Simulation summary

With DFT (PBEsol), we obtain for Cu3Te [Pm-3m] a volume of 14.6 Å³/atom.